First-principles data

Compound  Symmetry  Case  Functional  Remark  Result  measured
YAgTe2O8  No. 82  Se at the Te position (Se_Te) (site 1 of 2), 1/8 substitution  DFT-HSE06  -  substitution energy 0.62 eV  -
ZrSnS4  -  neutral Sn-on-Zr antisite in a sheet, 36-atom cell, from the pure elements  r²SCAN+D3(BJ)-ATM  -  formation energy 4.08 eV  -
Pd6Ag2Ge  P-62m  neutral Ag vacancy, 27-atom cell, from the pure elements  PET-OMat-S (machine-learned potential)  -  formation energy 1.21 eV  -
CrRh2  -  (010)-oriented film, t_film ≈ 14 Å, surface ∥ parent {10-10}_hex, Ir replacing the outermost Rh  HSEsol  -  work function 5.71 eV  -
PtTa2Te3Se3  Cm  -  r²SCAN+rVV10  -  density of states within about 0.4 eV of the Fermi level 0.217 states/eV per atom; energy of mixing from PtTa2Se6 and PtTa2Te6 in the C2/m structure 7.632 meV/atom  -
Ti3Pd2Al2  No. 166  neutral Pd-on-Ti antisite defect (Pd_Ti) (next to 6 Al, 4 Pd and 4 Ti), 28-atom simulation cell, with respect to the elemental phases  r²SCAN+D3(BJ)  doubtful: it includes the strain energy of another functional's geometry  formation energy -0.99 eV  -
rutile-type SiO2  -  (100) face, 8.4 Å thick layer  DFT-r2SCAN  -  surface energy 1.38 J/m2  SiO2 (phase not stated): mean surface energy 0.307 J/m² (silica)
Sn2SiGe2  No. 12  -  DFT-r2SCAN  -  shortest distance between two atoms 2.599 Å  -
Sn3Si5CGe7  Cm  -  HSEsol  -  density of states within about 0.4 eV of the Fermi level 0.050 states/eV per atom  -
Ti2Rh3  I4/mmm  (001) surface, 22.4 Å film  DFT-HSE06  doubtful: it includes the strain energy of another functional's geometry  surface energy 1.66 J/m2  -
Sc8C3Se3O  No. 166  P at the C position (P_C), 1/6 substitution  DFT-PBEsol  -  density of states within about 0.4 eV of the Fermi level 0.416 states/eV per atom  -
Zn3SSe2  No. 8  Te at the Se position (Te_Se) (site 1 of 4), 1/12 substitution  optB88-vdW  doubtful: it includes the strain energy of another functional's geometry  substitution energy 0.78 eV  -
Y2Ni4GaGe3  P-4m2  -  DFT-HSE06  -  density of states within about 0.4 eV of the Fermi level 0.425 states/eV per atom  -
Ba2Ca3Ag2  No. 12  (110) face, 12.6 Å thick layer  rev-vdW-DF2  -  density of states within about 0.2 eV of the Fermi level 0.897 states/eV per atom  -
La3Pt4Zn4  No. 12  neutral La-on-Pt antisite defect (La_Pt) (next to 2 Zn), 33-atom simulation cell  DFT-PBEsol  -  density of states within about 0.4 eV of the Fermi level 0.583 states/eV per atom  -
SrLa3Rh8  No. 160  neutral La vacancy (V_La) (next to 4 La and 12 Rh), 36-atom simulation cell, with respect to the elemental phases  DFT-PBEsol  -  formation energy 3.30 eV  -
Co5Ni3  No. 65  -  DFT-r2SCAN  -  lattice constant a 7.090 Å; lattice constant b 6.927 Å; lattice constant c 3.467 Å; density 9.181 g/cm³; mean distance to the nearest neighbour 2.445 Å; mean distance from Ni to its 12 nearest neighbours 2.469 Å  -
Ga5N3As2  No. 5  -  DFT-r2SCAN  -  hole mass (harmonic mean over directions) 0.231 m_e  -
KTlAu2Te2  No. 164  (11-20) face, 11.6 Å thick layer  r²SCAN+SOC  -  ionization potential 4.55 eV  -
Ba6IrPt  R-3  (11-20) surface, 11.4 Å film  optB88-vdW  -  density of states within about 0.2 eV of the Fermi level 0.851 states/eV per atom  -
NbPt8  No. 139  -  SevenNet-l3i5 (machine-learned potential)  -  bulk modulus 236 GPa  -
V3B2  No. 127  As at the vanadium position (As_V) (12-fold site), 1/18 substitution  DFT-r2SCAN  -  substitution energy 1.85 eV  -
Pt2B  P63/mmc  Br substituting for B, 1 in 8  MS-PBEl  doubtful: it includes the strain energy of another functional's geometry  substitution energy 5.18 eV  -
BaTiRhP2  No. 119  neutral Ti-on-Rh antisite defect (Ti_Rh), 25-atom simulation cell  vdW-DF-C09  doubtful: the average over energy may be far from the value at the Fermi level itself, and can even change the other way  density of states within about 0.4 eV of the Fermi level 0.492 states/eV per atom  -
Na3Sr3Sb2Bi  No. 189  (10-10) face, 21.3 Å thick layer  HSEsol+SOC  -  ionization potential 2.85 eV  -
NpNi2Ge2  No. 139  (100) face, 4.0 Å thick layer  rVV10  not the ground state  work function 4.55 eV  -
LiBa4Bi3O12  No. 229  -  DFT-HSE06  -  volume 15.3 Å³/atom  -
In5Al2As7  No. 119  neutral As vacancy (V_As) (site 3 of 4), 28-atom simulation cell  DFT (LDA)  doubtful  net spin moment of the cell 0.000 μB; largest spin moment on one atom 0.000 μB  -
RuPtNi2  No. 123  (110) face, 9.3 Å thick layer  DFT-r2SCAN  -  work function 5.06 eV  -
PtZn3  -  (100) film, about 8 Å thick  rev-vdW-DF2  -  computed band gap 0.00 eV  -
Cr2Co3Ni3  No. 47  Mn at the Ni position (Mn_Ni) (next to 6 Co, 4 Cr and 2 Ni), 1/12 substitution  r²SCAN+rVV10  doubtful: it includes the strain energy of another functional's geometry  substitution energy 0.57 eV  -
CsNiC2N2Br  No. 139  -  optPBE-vdW  -  formation energy -0.45 eV/atom  -